{"formula": "Hf1 O4 Pt1", "sg": "#109", "xc": "SevenNet-0+D3(BJ) (machine-learned potential)", "mean atomic volume [A^3/atom]": 12.0}
{"formula": "Hg4 Te7 Zn3", "sg": "#160", "case": "R3m order with 29% unlike pairs", "xc": "r²SCAN", "mean atomic volume [A^3/atom]": 32.5}